MACE-MPA-0 (machine-learned potential) run on LiBiZr2O6 (R3) finished: bulk modulus K = 82 GPa
r²SCAN run on Rh5ScMg4 (P4/mmm) finished: volume per atom = 15 Å^3/atom
HSE06 run on NiCo3O8 (R-3m), neutral Ni-on-Co antisite, calculated in a cell of 24 atoms finished: density of states within about 0.4 eV of the Fermi energy = 0.000 states/eV per atom, total spin magnetic moment of the cell = 5 μB, largest atomic spin magnetic moment = 1.084 μB
r²SCAN run on Ba2InPbP (P21/m) finished: heat of formation = -0.9 eV per atom
mBJ run on ordered Sn0.125Ge0.25Si0.625 (P-42m), neutral Cu at an interstitial site, calculated in a cell of 32 atoms finished: theoretical largest gap near EF = 0.459 eV, theoretical gap between the highest occupied and lowest unoccupied levels = 0.000 eV
TASK run on TaHf2S5Te (P3m1), Se at the S position (site 4 of 5), sublattice concentration 1/20 finished: density of states within about 0.4 eV of the Fermi energy = 0.290 states/eV per atom
HSE06 run on Ti3Nb2Hf2C7 (R-3m), B at the C position (next to 3 Hf and 3 Nb), B doping level: 14.3% finished: density of states within about 0.4 eV of the Fermi energy = 0.174 states/eV per atom
HSE06 run on 4H-stannic sulfide, B at the Sn position, sublattice concentration 1/8 (remark: doubtful: it includes the strain energy of another functional's geometry) finished: substitutional energy = 2.9 eV
vdW-DF2 run on CaNi2Ga (P63/mmc), (10-10) surface, 10.6 Å film (remark: doubtful: it includes the strain energy of another functional's geometry) finished: surface energy = 1.2 J/m^2
MACE-MPA-0 (machine-learned potential) run on ScLaC (Pmmn), neutral C vacancy, 36-atom host supercell, chemical potentials taken from the elemental phases finished: ΔEf = 1.4 eV
PBEsol run on Sr2PAt (R-3m), neutral At-on-P antisite, 28-atom cell finished: total spin magnetic moment of the cell = 0.002 μB, largest atomic spin magnetic moment = 0.000 μB
HSE06 run on Cu2ZnSiSe4 (copper zinc silicon selenide) (Pmn2_1), Nb at the Si position, sublattice concentration 1/4 finished: substitutional energy = 0.1 eV